Crystal & Symmetry & System & Functional & Vacuum work function [eV] & observed \\
\hline
NbC & P63/mmc & (10-10) surface, 6.4 Å film & LDA & 4.05 & NbC (Fm-3m): work function 3.8 eV \\
S$_{2}$V & No. 166 & freestanding sheet, layer count 2 & PBE+D3(BJ) & 5.48 & - \\
fcc Au & - & (111) surface, thickness t = 11.8 Å & r²SCAN+D3(BJ) & 5.22 & work function 5.31 eV (fcc, (111) face) \\
IrWO5 & Amm2 & (010) surface, 3.9 Å film & PBEsol & 5.70 & - \\
C$_{2}$SiZr & No. 156 & (11$\bar{2}$0) surface, thickness t = 4.9 Å & PBE & 3.46 & - \\
HfPdSi & No. 62 & (010) surface, thickness t = 3.9 Å & PBEsol & 4.44 & - \\
LaCu2Si2 & I4/mmm & (100) surface, 6.2 Å film & PBE & 3.66 & - \\
NbW & No. 65 & (010) surface, thickness t = 9.1 Å & r2SCAN & 4.67 & - \\